Computed values

| formula | space group | functional | remark | heat of formation [eV/atom] |
|---|---|---|---|---|
| TaMoCO | P3m1 | AM05 | - | -0.8 |
| cubic ordered ScZn0.5Cd0.5 | Fm-3m | PBEsol | - | -0.3 |
| WNbCSi | Pmm2 | PET-OMat-S (machine-learned potential) | - | -0.1 |
| tetragonal CoMoSi4 | P4/mmm | MACE-MPA-0 (machine-learned potential) | - | -0.3 |
| trigonal HfTi2CN2 | P-3m1 | PBE | - | -1.6 |
| tetragonal HfRuTi2N4 | P4mm | r2SCAN+SOC | doubtful: it includes the strain energy of another functional's geometry | -1.3 |
| monoclinic ordered Mg0.75Cd0.25Te | Cm | PBE | - | -0.8 |
| hexagonal tantalum phosphide | P-6m2 | PBEsol | - | -1.0 |
| orthorhombic Ta2TiC3 | Immm | LDA | - | -0.8 |
| CaAl2S4 | I-4 | PET-OMat-S (machine-learned potential) | doubtful: it relaxed to a cell whose proportions differ from the given one's by over 8% | -1.4 |
| ZrNbC | R3m | r2SCAN | - | -0.6 |
| tetragonal InAl2P2As | I-4m2 | LDA | - | -0.4 |
| tetragonal HfTaCN | P4/mmm | SevenNet-0 (machine-learned potential) | - | -1.2 |
| RbLuS2 | R-3m | r2SCAN | doubtful: it includes the strain energy of another functional's geometry | -2.1 |
| AuCd-type MoPt | - | PBE | - | -0.3 |
| NbCu | P63/mmc | PBEsol | - | 0.6 |